Formula & Symmetry & Functional & Remark & Elastic Debye temperature [K] & measured \\
\hline
ScLuF6 & P2/m & PBEsol & - & 402.0 & - \\
ordered In0.5Sc0.5N & R3m & PBE & - & 412.9 & - \\
ordered Sn0.5Si1.5GeC & Pm & SevenNet-0 (machine-learned potential) & - & 368.9 & - \\
KH2PO3Se & Cm & PBEsol & - & 305.8 & - \\
NbP & P63/mmc & PET-MAD-S 1.6 (machine-learned potential) & - & 547.0 & - \\
isoferroplatinum (Pt3Fe) & - & PBEsol & not the ground state & 317.8 & - \\
wurtzite magnesium monoxide & P63mc & PBEsol & - & 558.9 & MgO (Fm-3m): Debye temperature = 940 K (from elastic constants, low-temperature limit) \\
BaSrHf2O6 & P4/mmm & PBE & - & 485.5 & - \\